HSE06 ΔSCF gives a Hf atom (bonded to 5 O at 2.00 to 2.63 Å and 1 Hf at 3.24 Å; 1.7 Å from the defect's centre; 1.1 Å into the monoclinic HfO2 from the interface) at an O vacancy (charge 0; 0.7 Å into the monoclinic HfO2 from the interface) in a stack of monoclinic HfO2(001) slab supported on non-crystalline SiO2 (remark: atoms' shifts narrowly missed their lab check; one small model of the interface; the frozen core made Hf's shifts 21% too large in test molecules) a Hf 4f chemical shift relative to the same atom in the absence of the defect of -0.59 eV.

PBEsol ΔSCF on HSE06 geometries predicts that a Hf atom (bonded to 1 H at 1.91 Å and 6 O at 2.04 to 2.19 Å; bonded to the added H; 3.3 Å into the amorphous HfO2 from the interface) at interstitial H (charge -1; 3.5 Å into the amorphous HfO2 from the interface) in a stack of amorphous Al2O3 with an amorphous HfO2 overlayer (remark: atoms' shifts narrowly missed their lab check; one small model of the interface; includes a wider rearrangement of the stack; the frozen core made Hf's shifts 21% too large in test molecules) has a Hf 4f chemical shift relative to the same atom in the absence of the defect of -0.49 eV, a Hf 4f binding-energy shift excluding final-state screening, vs. the same atom with no defect of -0.41 eV and a final-state contribution to the Hf 4f core-level shift relative to the same atom without the defect of -0.08 eV.

r²SCAN ΔSCF on HSE06 geometries predicts that a Hf atom (bonded to 6 O at 1.97 to 2.53 Å; 1.9 Å from the defect's centre; 1.1 Å into the amorphous HfO2 from the SiO2/HfO2 interface nearest the channel's upper face) at an O vacancy (charge 0; 0.9 Å into the amorphous HfO2 from the SiO2/HfO2 interface nearest the channel's upper face) in a stack of HfO2 on Si(110) with an interfacial SiO2 layer (remark: atoms' shifts narrowly missed their lab check; one small model of the interface; without the defect, a final state kept from drawing electrons into an empty level; a final state kept from drawing electrons into an empty level; the frozen core made Hf's shifts 21% too large in test molecules) has a Hf 4f chemical shift relative to the same atom in the absence of the defect of -0.49 eV.

r²SCAN ΔSCF on HSE06 geometries predicts that a Hf atom (bonded to 1 H at 1.90 Å and 7 O at 2.02 to 2.54 Å; bonded to the added H; 0.8 Å into the orthorhombic Hf0.5Zr0.5O2 from the interface) at an O vacancy with added 2 H (charge 0; 0.9 Å into the orthorhombic Hf0.5Zr0.5O2 from the interface) in a stack of o-Hf0.5Zr0.5O2(100) on a-SiO2 (remark: atoms' shifts narrowly missed their lab check; one small model of the interface; the alloy is an ordered stand-in; the frozen core made Hf's shifts 21% too large in test molecules) has a Hf 4f chemical shift relative to the same atom in the absence of the defect of 0.05 eV.